* RuMg2H6 (space group Fm-3m): DD-RSH-CAM (remark: doubtful: the step to a band edge, which was taken from another method's bands, may not hold here) calculated lowest direct bandgap 5.347 eV
* Fe5BGe2 (space group I4/mcm), on the lattice of Fe5BSi2: r²SCAN electronic density of states near the Fermi level (within about 0.4 eV) 0.586 states/eV per atom, spin polarisation near the Fermi level -61.24 %, modulus of rigidity (Hill average) 101.9 GPa, Young's modulus (Voigt–Reuss–Hill average) 269.1 GPa, C11 390.4 GPa, C12 232.0 GPa